alpha-SnO (P4/nmm, #129), indium–vacancy defect pair (In_Sn–Va_O), charge +1 by r²SCAN => Bader charge of Sn (mean over 4 atoms 3.8 Å from the defect's centre) 1.31 e, Bader charge of O (mean over 2 atoms 4.1 Å from the defect's centre) -1.31 e, Bader charge of Sn (mean over 2 atoms 4.6 Å from the defect's centre) 1.32 e, Bader charge of Sn (mean over 2 atoms 4.8 Å from the defect's centre) 1.31 e, Bader charge of O (one atom 4.8 Å from the defect's centre) -1.31 e
interstitially incorporated Sn in amorphous Ni55W45, relaxed from the largest voids, mean over sites by r²SCAN (remark: a learned potential made the glass) => Bader charge of Sn (at rest) 0.20 e, Bader volume of Sn (at rest) 16.2 Å³, magnetic moment of Sn (at rest) 0 μB, distance from Sn to its nearest atom (at rest) 2.50 Å